Computed values

Q: What does HSE06 on r2SCAN geometries give for a Zn atom (bonded to 4 O; 1.97 Å from the defect) at an O vacancy (charge +2; the missing O was bonded to 1 In, 1 Ga and 2 Zn; nearest metals Zn at 2.0 Å, Zn at 2.3 Å, In at 2.6 Å, Ga at 2.6 Å and In at 3.3 Å) in In-Ga-Zn oxide (amorphous, 3:1:2 metal atomic ratio) (remark: such values missed their lab check; a learned potential made the glass)?
A: The ⁶⁷Zn NMR quadrupolar coupling parameter C_Q is 15.2 MHz.